First-principles data

r2SCAN run on BaAuSeF [Cmme] finished: energy above the hull (EAH) = 0.0 meV atom⁻¹, energy of cohesion = 4.46 eV/atom, crystallographic density D_x = 7.59 g/cm^3, energy of formation including the spin-orbit interaction = -2.236 eV/atom